Simulation summary

[transition-state theory on rev-vdW-DF2//r²SCAN+rVV10] amorphous HfO₂ with 6.7 OH/nm², MoCl5 adsorbed on a full inhibitor layer of acetylacetone (enol) (bound by Hacac + OH* → C5H7O2* + H2O; 3.3 per nm²), lateral cell area: 1.19 nm² (remark: not checked against measurements; an electron may have moved between the precursor and the surface; one patch of a glass that a learned potential made; the adsorbed precursor is ionized, so this holds only at about one per cell; with estimated vibrations): Arrhenius activation energy for molecular desorption (400 °C) = 0.69 eV, 250 °C rate constant for desorption as the intact molecule, as log10(k/s⁻¹) = 9.7, 400 °C rate constant for desorption as the intact molecule, as log10(k/s⁻¹) = 11.2, 550 °C rate constant for desorption as the intact molecule, as log10(k/s⁻¹) = 12.1
[transition-state theory on optB88-vdW//r²SCAN+rVV10] bare W-terminated (0001) surface of WC, tetrakis(dimethylamido)hafnium adsorbed on a full inhibitor layer of aniline (bound by aniline → C6H6N* + ½ H2; 3.4 per nm²), less one molecule per cell,, lateral cell area: 0.88 nm² (remark: not checked against measurements; crowded by its periodic images; the layer has a lower form; with estimated vibrations): Arrhenius activation energy for molecular desorption (250 °C) = 1.26 eV, 150 °C rate constant for desorption as the intact molecule, as log10(k/s⁻¹) = 4.1, 250 °C rate constant for desorption as the intact molecule, as log10(k/s⁻¹) = 7.0, 350 °C rate constant for desorption as the intact molecule, as log10(k/s⁻¹) = 8.9
[transition-state theory on optB88-vdW//r²SCAN+rVV10] bare Ru(10-10), MoO2Cl2 adsorbed on a full inhibitor layer of (dimethylamino)trimethylsilane (bound by SiMe3(NMe2) → SiC5H14N* + ½ H2; 2.2 per nm²), less one molecule per cell,, 0.92 nm² cell (remark: not checked against measurements; its electronic state is in doubt; r2SCAN+rVV10's magnetism here may be an artefact; with estimated vibrations): Arrhenius activation energy for molecular desorption (400 °C) = 3.53 eV, 250 °C rate constant for desorption as the intact molecule, as log10(k/s⁻¹) = -16.7, 400 °C rate constant for desorption as the intact molecule, as log10(k/s⁻¹) = -9.1, 550 °C rate constant for desorption as the intact molecule, as log10(k/s⁻¹) = -4.3
[transition-state theory on rev-vdW-DF2//r²SCAN+rVV10] bare W(110), tetrakis(ethylmethylamido)hafnium adsorbed on a full inhibitor layer of aniline (bound by aniline → C6H6N* + ½ H2; 2.7 per nm²), less one molecule per cell,, 1.48 nm² cell (remark: not checked against measurements; with estimated vibrations): Arrhenius activation energy for molecular desorption (250 °C) = 0.94 eV, 150 °C rate constant for desorption as the intact molecule, as log10(k/s⁻¹) = 9.2, 250 °C rate constant for desorption as the intact molecule, as log10(k/s⁻¹) = 11.3, 350 °C rate constant for desorption as the intact molecule, as log10(k/s⁻¹) = 12.8
[transition-state theory on rev-vdW-DF2//r²SCAN+rVV10] bare TiN(100), bis(ethylcyclopentadienyl)ruthenium adsorbed on a full inhibitor layer of 1,2-ethanedithiol (bound by ethanedithiol → C2H5S2* + ½ H2; 3.4 per nm²), 1.78 nm² cell (remark: not checked against measurements; the reference layer relaxed to a lower form; with estimated vibrations): Arrhenius activation energy for molecular desorption (250 °C) = 0.68 eV, 150 °C rate constant for desorption as the intact molecule, as log10(k/s⁻¹) = 10.2, 250 °C rate constant for desorption as the intact molecule, as log10(k/s⁻¹) = 11.7, 350 °C rate constant for desorption as the intact molecule, as log10(k/s⁻¹) = 12.8
[transition-state theory on r²SCAN+rVV10] amorphous WO₃ slab with a surface OH density of 4.1 per nm², modeling the native oxide on tungsten, MoO2Cl2 adsorbed on a full inhibitor layer of trimethoxy(propyl)silane (bound by Si(nPr)(OMe)3 + H* → SiC5H13O2* + CH4O; 2.0 per nm²), less one molecule per cell,, lateral cell area: 1.46 nm² (remark: not checked against measurements; one patch of a glass that a learned potential made; with estimated vibrations): Arrhenius activation energy for molecular desorption (400 °C) = 0.86 eV, log10 of the prefactor of molecular desorption in s⁻¹ at 400 °C = 17.9, 250 °C rate constant for desorption as the intact molecule, as log10(k/s⁻¹) = 9.6, 400 °C rate constant for desorption as the intact molecule, as log10(k/s⁻¹) = 11.4, 550 °C rate constant for desorption as the intact molecule, as log10(k/s⁻¹) = 12.6
[transition-state theory on optB88-vdW//r²SCAN+rVV10] clean Mo(110) surface, MoCl5 adsorbed on a full inhibitor layer of benzoic acid (bound by PhCOOH → C7H5O2* + ½ H2; 2.0 per nm²), less one molecule per cell,, lateral cell area: 1.54 nm² (remark: not checked against measurements; the adsorbed precursor has a lower state, perhaps behind a barrier; with estimated vibrations): Arrhenius activation energy for molecular desorption (400 °C) = 5.96 eV, 250 °C rate constant for desorption as the intact molecule, as log10(k/s⁻¹) = -39.4, 400 °C rate constant for desorption as the intact molecule, as log10(k/s⁻¹) = -26.6, 550 °C rate constant for desorption as the intact molecule, as log10(k/s⁻¹) = -18.4
[transition-state theory on HSE06-D3(BJ)//r²SCAN+rVV10] amorphous Si₃N₄ with 4.3×10¹⁴ cm⁻² NH₂ and 4.3×10¹⁴ cm⁻² NH, bis(ethylcyclopentadienyl)ruthenium adsorbed on a full inhibitor layer of pinacolborane (bound by HBpin + H* → BC6H12O2* + H2; 1.7 per nm²), less one molecule per cell,, lateral cell area: 1.16 nm² (remark: not checked against measurements; one patch of a glass that a learned potential made; the slab has a lower form; with estimated vibrations): Arrhenius activation energy for molecular desorption (250 °C) = 1.13 eV, 150 °C rate constant for desorption as the intact molecule, as log10(k/s⁻¹) = 4.7, 250 °C rate constant for desorption as the intact molecule, as log10(k/s⁻¹) = 7.3, 350 °C rate constant for desorption as the intact molecule, as log10(k/s⁻¹) = 9.1
[transition-state theory on optB88-vdW//r²SCAN+rVV10] clean Pt(111) surface, tetraisopropoxohafnium adsorbed, lateral cell area: 1.67 nm² (remark: not checked against measurements; its electronic state is in doubt): Arrhenius activation energy for molecular desorption (250 °C) = 2.58 eV, 150 °C rate constant for desorption as the intact molecule, as log10(k/s⁻¹) = -9.1, 250 °C rate constant for desorption as the intact molecule, as log10(k/s⁻¹) = -3.2, 350 °C rate constant for desorption as the intact molecule, as log10(k/s⁻¹) = 0.8, 450 °C rate constant for desorption as the intact molecule, as log10(k/s⁻¹) = 3.7
[transition-state theory on HSE06-D3(BJ)//r²SCAN+rVV10] native cobalt oxide, modelled as wurtzite CoO(0001) with 5.7 bridging OH/nm², (1-ethyl-1,4-cyclohexadiene)(ethylbenzene)ruthenium adsorbed, lateral cell area: 1.40 nm² (remark: not checked against measurements; crowded by its periodic images): Arrhenius activation energy for molecular desorption (250 °C) = 0.93 eV, 150 °C rate constant for desorption as the intact molecule, as log10(k/s⁻¹) = 7.3, 250 °C rate constant for desorption as the intact molecule, as log10(k/s⁻¹) = 9.5, 350 °C rate constant for desorption as the intact molecule, as log10(k/s⁻¹) = 10.9, 450 °C rate constant for desorption as the intact molecule, as log10(k/s⁻¹) = 11.9
[transition-state theory on r²SCAN+rVV10] Si(100)-(2×1) surface with one OH and one H per dimer and all OH groups aligned on one side of the row, HfCl4 adsorbed on a full inhibitor layer of (dimethylamino)trimethylsilane (bound by SiMe3(NMe2) + H* → SiC3H9* + C2H7N; 3.4 per nm²), less one molecule per cell,, lateral cell area: 1.18 nm² (remark: not checked against measurements; with estimated vibrations): Arrhenius activation energy for molecular desorption (250 °C) = 0.98 eV, log10 of the prefactor of molecular desorption in s⁻¹ at 250 °C = 18.2, 150 °C rate constant for desorption as the intact molecule, as log10(k/s⁻¹) = 6.5, 250 °C rate constant for desorption as the intact molecule, as log10(k/s⁻¹) = 8.8, 350 °C rate constant for desorption as the intact molecule, as log10(k/s⁻¹) = 10.3
[transition-state theory on optB88-vdW//r²SCAN+rVV10] Si₀.₅Ge₀.₅(100) terminated with OH on the Si atom and H on the Ge atom of every dimer, on alternate sides of the row, HfCl4 adsorbed, lateral cell area: 1.22 nm² (remark: not checked against measurements; one random arrangement of the alloy): Arrhenius activation energy for molecular desorption (250 °C) = 1.11 eV, 150 °C rate constant for desorption as the intact molecule, as log10(k/s⁻¹) = 3.9, 250 °C rate constant for desorption as the intact molecule, as log10(k/s⁻¹) = 6.5, 350 °C rate constant for desorption as the intact molecule, as log10(k/s⁻¹) = 8.2, 450 °C rate constant for desorption as the intact molecule, as log10(k/s⁻¹) = 9.4
[transition-state theory on rev-vdW-DF2//r²SCAN+rVV10] amorphous SiO2 with 4.1 OH per nm², bis(ethylcyclopentadienyl)ruthenium adsorbed on a full inhibitor layer of benzoic acid (bound by PhCOOH + OH* → C7H5O2* + H2O; 3.4 per nm²), less one molecule per cell,, 1.45 nm² cell (remark: not checked against measurements; one patch of a glass that a learned potential made; the slab has a lower form; with estimated vibrations): Arrhenius activation energy for molecular desorption (250 °C) = 1.02 eV, 150 °C rate constant for desorption as the intact molecule, as log10(k/s⁻¹) = 6.1, 250 °C rate constant for desorption as the intact molecule, as log10(k/s⁻¹) = 8.4, 350 °C rate constant for desorption as the intact molecule, as log10(k/s⁻¹) = 10.0
[transition-state theory on optB88-vdW//r²SCAN+rVV10] pristine Si–Co–Si trilayer-terminated CoSi₂(111), tricarbonyl(trimethylenemethane)ruthenium adsorbed on a full inhibitor layer of (dimethylamino)trimethylsilane (bound by SiMe3(NMe2) → SiC5H14N* + H*; 2.7 per nm²), less one molecule per cell,, lateral cell area: 1.10 nm² (remark: not checked against measurements; with estimated vibrations): Arrhenius activation energy for molecular desorption (250 °C) = 0.86 eV, 150 °C rate constant for desorption as the intact molecule, as log10(k/s⁻¹) = 7.3, 250 °C rate constant for desorption as the intact molecule, as log10(k/s⁻¹) = 9.3, 350 °C rate constant for desorption as the intact molecule, as log10(k/s⁻¹) = 10.6
[transition-state theory on rev-vdW-DF2//r²SCAN+rVV10] F-terminated amorphous Al₂O₃ (7.2 F nm⁻²), HfCl4 adsorbed on a full inhibitor layer of (dimethylamino)trimethylsilane (bound by SiMe3(NMe2) → SiMe3(NMe2)*; 0.9 per nm²), lateral cell area: 1.11 nm² (remark: not checked against measurements; one patch of a glass that a learned potential made; the slab has a lower form; with estimated vibrations): Arrhenius activation energy for molecular desorption (250 °C) = 1.08 eV, 150 °C rate constant for desorption as the intact molecule, as log10(k/s⁻¹) = 4.8, 250 °C rate constant for desorption as the intact molecule, as log10(k/s⁻¹) = 7.2, 350 °C rate constant for desorption as the intact molecule, as log10(k/s⁻¹) = 8.9
[transition-state theory on optB88-vdW//r²SCAN+rVV10] clean Cu(111) surface, bis(ethylcyclopentadienyl)ruthenium adsorbed on a full inhibitor layer of thiophene (bound by thiophene → C4H3S* + ½ H2; 4.7 per nm²), lateral cell area: 1.48 nm² (remark: not checked against measurements; with estimated vibrations): Arrhenius activation energy for molecular desorption (250 °C) = 0.80 eV, 150 °C rate constant for desorption as the intact molecule, as log10(k/s⁻¹) = 8.7, 250 °C rate constant for desorption as the intact molecule, as log10(k/s⁻¹) = 10.5, 350 °C rate constant for desorption as the intact molecule, as log10(k/s⁻¹) = 11.7